Simulation summary

We ran transition-state theory on r²SCAN+rVV10 (no better than guessing on published processes) on the initial uptake of (benzene)(1,3-cyclohexadiene)ruthenium after the inhibitor acetic acid (100 Pa; a full layer wherever it stays) on bare Ru(0001) versus amorphous SiO2 with 4.1 OH per nm² (precursor at 10 Pa) (remark: this method missed its lab check on sticking probabilities; first steps on ideal surfaces, not a film's selectivity; one patch of a glass that a learned potential made; the limits are for a further step that takes 1 s or no time; the slab has a lower form; this approach missed its lab check on selectivity; uptake on Ru(0001) is rough; uptake on SiO2 may be too low) and found that its lower bound on log10(r<sub>uptake</sub> on Ru(0001) / r<sub>uptake</sub> on SiO<sub>2</sub>) at 250 °C is -6.6 and its upper limit of log10 of the uptake rate on Ru(0001) over that on SiO<sub>2</sub> at 250 °C is -4.7.